When Hg3 Mg1 Te4 (P-43m) is calculated with HSE06, the computed band gap is 0.77 eV. When Ba2 Bi3 Y2 (R-3m) is calculated with r2SCAN+rVV10 (remark: the magnetic order is undecided), the magnetic moment is 0.14 μB/atom.